Simulation summary

| formula | symmetry | theory | result |
|---|---|---|---|
| AgAsTeO6 | P-31c, No. 163 | r²SCAN with spin–orbit coupling | valence-band spin-splitting energy 0.00 meV; coefficient α of the SOC-induced valence-band spin splitting 0.00 eV Å; magnitude of the conduction-band spin splitting 0.00 meV; spin-splitting strength α in the conduction band 0.00 eV Å |
| RbKFe2Br8 | P-1, No. 2 | r²SCAN+U+rVV10 | theoretical minimum direct band gap 2.29 eV |